near-interface Ga dangling bond with three N back-bonds at SiO₂ on both polar faces of Al₀.₂₅Ga₀.₇₅N, 0.6 Å into the Al0.25Ga0.75N from interface 1, the metal face, (0001), of Al0.25Ga0.75N against SiO2, total charge 0, reaction: among the atoms of Ga-H + HF, a step that breaks Ga-H and F-H and forms Al-F and H-H | RPBE (remark: one path at one site in one model; a more direct path may be much lower; an end point may not be fully relaxed; the path dips below its start; not checked against measurements) | forward barrier height 0.10 eV
SiH₃Cl* → SiH₂Cl* + H* on the Si-terminated tetragonal MoSi₂(112) surface with 9.7 CO/nm² preadsorbed, lateral cell area: 1.24 nm² | optB88-vdW//rev-vdW-DF2 (remark: the same calculation in rev-vdW-DF2 missed its lab check on clean surfaces' barriers; the surface itself rearranges; the layer rearranges into a lower form than its reference; an adsorbed state may be short-lived; the layer has a lower arrangement that the search missed; counts from the reactant's rearranged layer; the top may be too high, as its layer is in a higher form than the reactant's; may include a further rebuilding of the surface; the top lies below the separated reactants or products) | E_TS − E_IS, with the adsorbed reactant as initial state 1.36 eV
pristine m-ZrO₂(1̄11), ordered monolayer of the amine C6H7N (R-NH2 → RNH2*, R = phenyl), surface density 2.25 molecules per nm², 1 in each cell | rev-vdW-DF2 (remark: this kind of calculation missed its lab check; such changes were mostly too negative) | coating-induced work function change Δφ from the vacuum level shift under flat-band conditions -1.13 eV
wurtzite AlN (P6₃mc, No. 186), germanium–vacancy defect pair (Ge(Al)–V(N)), charge -1, spin 1/2, about Cs symmetry, nucleus: Al with 3 N at 1.94 to 1.98 Å, with the most spin | PBEsol on HSE06 geometries (remark: this charge is never the stable one) | ²⁷Al quadrupolar coupling constant 5.05 MHz | spin-up minus spin-down electron count in the atom's Voronoi cell 0.160 electrons
an O vacancy near the interface of amorphous HfO2 on amorphous SiO2 (model 2), 5.3 Å into the amorphous SiO2 from interface 1, total charge 0, reaction: Si-Si + a free H atom → Si• + H-Si, or a bridge of H | r2SCAN + harmonic transition-state theory (remark: one path at one site in one model; only H's modes are counted; no tunnelling; not checked against measurements) | factor by which the reverse reaction is faster with hydrogen than with deuterium at 125 °C 4.3 | factor by which the reverse reaction is faster with hydrogen than with deuterium at 400 °C 2.3
Be/Hf co-substituted GaN in the layered hexagonal phase, kept flat, with cation-site fractions of 16.7% and 16.7%, respectively, no applied stress, one SQS realization with cell contents Ga₃₂Be₈Hf₈N₄₈ | LDA (remark: the same calculation in HSE06 missed its lab check) | calculated energy gap (counting any defect levels) 1.35 eV
N dangling bond with three Ga back bonds close to the interface of Al₂O₃ on (0001) GaN, 1.0 Å into the GaN from interface 2, the N face, (000-1), of GaN against Al2O3, total charge 0, reaction: N-H → bare N + H on a nearby anion | HISS (remark: one path at one site in one model; not checked against measurements) | forward barrier height 1.65 eV | reverse activation energy 0.12 eV | total-energy change from initial to final state 1.53 eV
Hf₀.₂₅Zr₀.₇₅O₂:Mg (3.12 cat%) in the monoclinic P21/c phase with compensating V_O on 1.56% of sites, no applied stress, one SQS realization with cell contents Zr₂₄Hf₇MgO₆₃ | r2SCAN+rVV10 (remark: not checked against measurements) | mean optical dielectric constant 4.74
indium gallium oxide (amorphous, 1 In per 1 Ga), O atom (bonded to 1 In and 2 Ga; 2.71 Å from the defect) at an O vacancy (charge 0; the missing O was bonded to 3 In and 1 Ga; nearest metals Ga at 1.6 Å, In at 2.1 Å, In at 2.6 Å, In at 2.6 Å and Ga at 3.6 Å) | r2SCAN (remark: such values missed their lab check; a learned potential made the glass) | C_Q(¹⁷O) 4.91 MHz | quadrupolar asymmetry 0.09
hydroxylated rutile SnO2(110), with 4.7 terminal OH and 4.7 bridging OH per nm², Zn atom (in C2H5Zn; bonded to C, and to 2 O of the surface) of the adsorbed product of the step O-H* + ZnEt2 → O-ZnEt* + C2H6, coverage 0.78 per nm² | r2SCAN+rVV10 (remark: the product may have lower forms) | bond length d(Zn-C) 1.94 Å | closest Zn–O contact distance to the surface 1.97 Å | Zn-O bond length to surface (max) 1.98 Å | height z (z = 0 at the top heavy atom of the adsorbate-free surface) 0.8 Å
CuI (F4̄3m, No. 216), under [100] uniaxial tensile stress | r2SCAN (remark: past the first instability in r2SCAN) | transverse strain along [010] at 45% tensile strain -9.8 % | transverse strain along [010] at 47.5% tensile strain -10.0 % | transverse strain along [010] at 50% tensile strain -10.1 % | transverse strain along [010] at 52.5% tensile strain -10.1 % | transverse strain along [010] at 55% tensile strain -10.2 % | transverse strain along [010] at 57.5% tensile strain -10.3 %
reaction Ni(Me-amd)2* → Ni(CH3NC(CH3)NCH2)(Me-amd)* + H* on Al-terminated Ni2Al3(10-11), Me-amd: N,N'-dimethylacetamidinate | harmonic transition-state theory on optB88-vdW//rev-vdW-DF2 (remark: the same calculation in rev-vdW-DF2 missed its lab check on barriers; the barrier may be too low, as DFT didn't follow the whole path) | 200 °C forward rate constant, log10(k/s⁻¹) 0.7 | 300 °C forward rate constant, log10(k/s⁻¹) 3.0 | 400 °C forward rate constant, log10(k/s⁻¹) 4.5 | log₁₀(k_−1/s⁻¹), reverse step, per site with θ = 1 for each reacting adsorbate, T = 300 °C -4.6 | log10 of the reactive sticking coefficient at 300 °C 0.0
Mg at the Σ7 (321)[-111] symmetric tilt grain boundary in bcc Mo, substituting for Mo, 5.38 solute atoms per nm² | PBEsol + Landauer transport (remark: the same calculation in r2SCAN missed its lab check on pure metals' clean boundaries; the solute changed the boundary's structure; may not be converged) | additional specific resistance due to the solute 0.266 fΩ m² | area-normalized resistance 1.00 fΩ m² | average probability of electron reflection 55.3 % | Landauer conductance per unit cross-sectional area 0.5507 ×10¹⁵ S/m²
S in place of one Si atom 4.6 Å below the Si/Ti-terminated C54-TiSi2(131) surface, axes a < b < c | r2SCAN+rVV10 on rescaled rev-vdW-DF2 geometries (remark: the same calculation in rev-vdW-DF2 missed its lab check on pure metals) | incorporation energy of S in place of Si (vs. gaseous H₂S less H₂ for S, crystalline Si for the removed atom) -0.25 eV
Si3N4 on the polar faces of Al0.25Ga0.75N, Si atom (bonded to 3 N at 1.73 to 2.10 Å and 1 Ga at 2.53 Å; 2.5 Å from the defect's centre; 1.7 Å into the amorphous Si3N4 from the interface at the metal face (0001) of Al0.25Ga0.75N) at a Ga dangling bond (backed by three N) (charge -1; 0.5 Å into the Al0.25Ga0.75N from the interface at the metal face (0001) of Al0.25Ga0.75N) in a stack | r2SCAN ΔSCF on HSE06 geometries (remark: atoms' shifts narrowly missed their lab check; one small model of the interface; the defect has rebonded away from its first site; the frozen core made Si's shifts 12% too large in test molecules) | E_B − ⟨E_B⟩ for Si 2p (average taken inside the amorphous Si₃N₄ without the defect) -0.96 eV
gaseous Rh(OAc), name: (acetato)rhodium | binary-encounter-Bethe (BEB) theory on G0W0 levels//ωB97X-D3(BJ) (remark: not checked against measurements) | 10 eV total electron ionisation (EI) cross-section 0.292 Å² | 12 eV total electron ionisation (EI) cross-section 1.24 Å² | 15 eV total electron ionisation (EI) cross-section 3.02 Å² | 20 eV total electron ionisation (EI) cross-section 6.24 Å² | 30 eV total electron ionisation (EI) cross-section 10.6 Å² | 50 eV total electron ionisation (EI) cross-section 14.4 Å²
1L MoS₂ covered by amorphous SiO₂, Mo atom (bonded to 5 S at 2.36 to 2.37 Å; 2.4 Å from the defect's centre; 2.9 Å into the monolayer MoS2 from the other interface) at an S vacancy (charge +1; spin moment 1 μB; 1.5 Å into the monolayer MoS2 from the interface) in a stack | HSE06 ΔSCF on HSE06+D3(BJ) geometries (remark: atoms' shifts narrowly missed their lab check; one small model of the interface; the mean of any spin-split line; includes a wider rearrangement of the stack; atoms move off their sites; includes a move of the unpaired electrons, which photoemission may not show) | Mo 3d CLS referenced to the mean line inside the monolayer MoS₂ without the defect 0.33 eV
CHOH_ad on the iridium (211) facet already bearing Cp ligands at a surface density of 1.6 nm⁻², lateral cell area: 1.82 nm² | r2SCAN+rVV10//rev-vdW-DF2 (remark: the same calculation in rev-vdW-DF2 missed its lab check on clean surfaces) | reaction energy to form it from the gases CH₄, H₂O and H₂ 0.46 eV
CH₄ on chlorinated α-Al₂O₃(0001) (terminal Cl: 5.1 nm⁻², bridging OH: 5.1 nm⁻²), molecular adsorption, coverage 0.73 nm⁻² | rev-vdW-DF2//r2SCAN+rVV10 (remark: not checked against measurements) | E_ad (negative values indicate attraction to the surface) -0.08 eV
amorphous In-Ga-Zn-O (In:Ga:Zn = 10:1:1), O atom (bonded to 2 In and 1 Ga; 2.81 Å from the defect) at an O vacancy holding two H (charge +2; as one H on metal and a hydroxyl; the missing O was bonded to 2 Ga and 1 Zn; nearest metals Ga at 1.8 Å, Zn at 1.9 Å, Ga at 2.8 Å, Ga at 3.2 Å and In at 3.5 Å) | r2SCAN (remark: not checked against measurements; a learned potential made the glass; without the cell's charged background, about 0.2 eV higher per unit of positive charge; with the core hole its sign may differ) | initial-state O 1s core-level binding energy shift relative to the O average in the defect-free film 0.15 eV | initial-state ΔBE(O 1s) vs. the same atom without the defect 0.17 eV
germanium (100) surface in the 2×1 reconstruction with one hydrogen atom at each end of every dimer, etch step (*Ge)2(*GeH)Ge• + CCl4(g) → (*Ge)2(*GeH)GeCl + CCl3(g) (the dangling bond taking Cl from CCl4), 1.28 nm² slab model | r2SCAN+rVV10 | bond length d_Ge–Cl in the product for the bond formed in the reaction 2.19 Å
amorphous In-Ga oxide (In:Ga = 2:1), Ga atom (bonded to 5 O; 3.96 Å from the defect) at an O vacancy holding two H (charge 0; as two H on metals; the missing O was bonded to 2 In and 2 Ga; nearest metals In at 1.9 Å, Ga at 2.1 Å, In at 2.1 Å, Ga at 2.9 Å and Ga at 3.4 Å) | r2SCAN (remark: such values missed their lab check; a learned potential made the glass; includes a lasting rearrangement of the glass) | ⁷¹Ga quadrupole coupling C_Q (eQV_zz/h) -12.3 MHz | quadrupolar asymmetry 0.32
the reaction SiCl3F* → SiCl2F* + Cl* on Si-terminated HfSi(210) (axes b < c < a) | r2SCAN+rVV10//rev-vdW-DF2 (remark: not checked against measurements) | ΔE_rxn (species adsorbed separately) -2.03 eV
the gas-phase abstraction Rh(EtCp)(CO)2 + CH3 → Rh(cyclo[C(CH2CH2)CHCHCHCH])(CO)2 + CH4 | ωB97X-D3(BJ) | entropy of reaction at 298 K and 1 bar 0.6 J/(mol K) | ΣZPE(products) − ΣZPE(reactants) -0.2 kJ mol⁻¹